Ag$_{4}$NiPdY$_{6}$ in C2/m was studied in DFT (r2SCAN), where its density of states within about 0.4 eV of the Fermi energy equals 0.655 states/eV per atom, its max. Γ phonon freq. (computed cell) equals 170.4 cm-1 and its mixing energy relative to Y$_{3}$PdAg$_{2}$ and Y$_{3}$NiAg$_{2}$ in the P$\bar{3}$m1 structure equals -0.990 meV atom⁻¹.
Mo$_{2}$Ru$_{4}$Si$_{5}$Ti in I4/mmm was studied in DFT (r2SCAN), where its density of states within about 0.4 eV of the Fermi energy equals 0.480 states/eV per atom, its max. Γ phonon freq. (computed cell) equals 409.2 cm-1 and its mixing energy relative to Ti$_{3}$MoRu$_{2}$ and Si$_{3}$MoRu$_{2}$ in the P4/mmm structure equals -85.55 meV atom⁻¹.
Within hybrid DFT (HSE06), MgCuO2 in Cmme is found to have a density of states within about 0.4 eV of the Fermi energy of 0.174 states/eV per atom.
Within optB88-vdW, platinum manganese (MnPt) in Pmma is found to have a density of states within about 0.4 eV of the Fermi energy of 0.612 states/eV per atom and a largest atomic spin magnetic moment of 3.426 Bohr magnetons. Experimentally, MnPt (P4/mmm) has an ordered moment of 4.3 μB (for Mn, atomically ordered).
Al$_{2}$PbPtSr in Fmm2 was studied in DFT (r2SCAN), where its density of states within about 0.4 eV of the Fermi energy equals 0.320 states/eV per atom.
YSi in P21/m was studied in DFT-PBEsol (remark: doubtful: it relaxed to a cell whose proportions differ from the given one's by over 8%), where its density of states within about 0.4 eV of the Fermi energy equals 0.548 states/eV per atom and its max. Γ phonon freq. (computed cell) equals 350.8 cm-1.
InYAl4 in P-3m1 was studied in HSE12s, where its density of states within about 0.4 eV of the Fermi energy equals 0.442 states/eV per atom.
V6Mo3Ti2Cr in Immm was studied in DFT (r2SCAN), where its density of states within about 0.4 eV of the Fermi energy equals 1.287 states/eV per atom, its max. Γ phonon freq. (computed cell) equals 286.5 cm-1 and its mixing energy relative to V$_{2}$MoCr and V$_{2}$MoTi in the Fm$\bar{3}$m structure equals -2.901 meV atom⁻¹.
HfN$_{3}$NbRu in P312 was studied in HISS, where its density of states within about 0.4 eV of the Fermi energy equals 0.369 states/eV per atom.
Within hybrid DFT (HSE06), Pb3SiGe8 in P1 is found to have a density of states within about 0.4 eV of the Fermi energy of 0.049 states/eV per atom and a mixing energy relative to PbGe$_{2}$ and SiGe$_{2}$ in the Imm2 structure of 21.93 meV atom⁻¹.
Within r2SCAN+rVV10, In$_{3}$Ni$_{3}$Rh$_{3}$Sc$_{2}$Y in Imm2 is found to have a density of states within about 0.4 eV of the Fermi energy of 0.625 states/eV per atom.
HfTiIr6 in Fm-3m was studied in HSE12s, where its density of states within about 0.4 eV of the Fermi energy equals 0.528 states/eV per atom, its G$_{H}$ equals 207.3 GPa, its Young's modulus E in the Hill approximation equals 513.6 GPa, its max. Γ phonon freq. (computed cell) equals 225.2 cm-1, its mixing energy relative to TiIr$_{3}$ and HfIr$_{3}$ in the Pm$\bar{3}$m structure equals 20.12 meV atom⁻¹ and its Poisson's ratio (Voigt–Reuss–Hill average) equals 0.239.
Within vdW-DF, Hf$_{2}$Se$_{8}$SnZr in C2/m is found to have a density of states within about 0.4 eV of the Fermi energy of 0.207 states/eV per atom.
Nb$_{5}$Ti in P$\bar{6}$m2 was studied in hybrid DFT (HSE06), where its density of states within about 0.4 eV of the Fermi energy equals 0.888 states/eV per atom and its max. Γ phonon freq. (computed cell) equals 289.9 cm-1.
Mo$_{2}$SSe$_{7}$Ti$_{2}$ in P3m1 was studied in rMS-RPBEl, where its density of states within about 0.4 eV of the Fermi energy equals 0.239 states/eV per atom.
GaHfZr$_{4}$ in P4/mmm was studied in r2SCAN+rVV10+SOC, where its density of states within about 0.4 eV of the Fermi energy equals 1.097 states/eV per atom.
Ge$_{3}$SiTi$_{4}$Zr$_{4}$ in I4mm was studied in r2SCAN+SOC, where its density of states within about 0.4 eV of the Fermi energy equals 0.773 states/eV per atom.
ZnGeAs2 in C2 was studied in vdW-DF-cx, where its density of states within about 0.4 eV of the Fermi energy equals 0.098 states/eV per atom.
Within hybrid DFT (HSE06), AlNi$_{2}$Pt$_{2}$ in C2/m is found to have a density of states within about 0.4 eV of the Fermi energy of 0.583 states/eV per atom, a max. Γ phonon freq. (computed cell) of 326.9 cm-1 and a mixing energy relative to Ni$_{4}$Al and Pt$_{4}$Al in the I4/m structure of -87.61 meV atom⁻¹.
HfZr2VN2 in Amm2 was studied in DFT-PBEsol, where its density of states within about 0.4 eV of the Fermi energy equals 0.576 states/eV per atom and its max. Γ phonon freq. (computed cell) equals 574.1 cm-1.
Al$_{3}$FeMn in Cmcm was studied in LDA+SOC, where its density of states within about 0.4 eV of the Fermi energy equals 0.903 states/eV per atom, its largest atomic spin magnetic moment equals 1.073 Bohr magnetons and its largest single-atom μ$_{orb}$ (magnitude) equals 0.031 Bohr magnetons.
Within DFT-PBEsol, Au$_{3}$V$_{4}$ in P6/mmm is found to have a density of states within about 0.4 eV of the Fermi energy of 1.305 states/eV per atom, a G$_{H}$ of 66.30 GPa, a Young's modulus E in the Hill approximation of 177.7 GPa, a stiffness matrix element C11 of 272.5 GPa, a stiffness matrix element C12 of 187.3 GPa and a stiffness matrix element C13 of 112.9 GPa.
AgAlLa$_{4}$ in P4/mmm was studied in hybrid DFT (HSE06), where its density of states within about 0.4 eV of the Fermi energy equals 1.008 states/eV per atom.
Nb$_{3}$S$_{8}$W in C2/m was studied in r2SCAN+D3(BJ), where its density of states within about 0.4 eV of the Fermi energy equals 0.499 states/eV per atom and its max. Γ phonon freq. (computed cell) equals 407.0 cm-1.
As$_{4}$Si$_{3}$ in Fd$\bar{3}$m was studied in DFT (LDA), where its density of states within about 0.4 eV of the Fermi energy equals 0.432 states/eV per atom.
Ir$_{5}$Pt in P4/mmm was studied in HSE12s, where its density of states within about 0.4 eV of the Fermi energy equals 0.775 states/eV per atom.
Within DFT (r2SCAN), CrNNi$_{2}$Pt in P4/mmm is found to have a density of states within about 0.4 eV of the Fermi energy of 0.799 states/eV per atom, an electron spin polarization in an energy window around E$_{F}$ of 6.24 %, a max. Γ phonon freq. (computed cell) of 620.1 cm-1 and a largest atomic spin magnetic moment of 2.371 Bohr magnetons.
AsFe$_{4}$Sb in Imma was studied in BLYP, where its density of states within about 0.4 eV of the Fermi energy equals 0.880 states/eV per atom, its electron spin polarization in an energy window around E$_{F}$ equals -23.46 % and its largest atomic spin magnetic moment equals 2.517 Bohr magnetons.
Al$_{2}$InN$_{3}$Ti$_{6}$ in C2/m was studied in DFT (LDA), where its density of states within about 0.4 eV of the Fermi energy equals 0.517 states/eV per atom.
WInO4 in P21/c (-3.6% uniaxial strain along [100]) was studied in r2SCAN-L, where its density of states within about 0.4 eV of the Fermi energy equals 0.412 states/eV per atom.
Ir$_{7}$NiTa$_{4}$ in C2/m (+1% equibiaxial strain in (001)) was studied in optB86b-vdW, where its density of states within about 0.4 eV of the Fermi energy equals 0.599 states/eV per atom.
Within DFT (r2SCAN), Sc8Zr2MgZn in I4/mmm is found to have a density of states within about 0.4 eV of the Fermi energy of 1.273 states/eV per atom.